Calculated properties

r2SCAN on HSE06 geometries predicts that O on N's site next to S on N's site in BN (space group F-43m) (charge +1, spin 1/2, about Cs symmetry) (remark: this charge is never the stable one) has a combined contribution of all boron atoms to the net spin magnetisation of 0.76 electrons, a combined contribution of all nitrogen atoms to the net spin magnetisation of 0.11 electrons, a combined contribution of all oxygen atoms to the net spin magnetisation of 0.08 electrons and a combined contribution of all sulfur atoms to the net spin magnetisation of 0.05 electrons.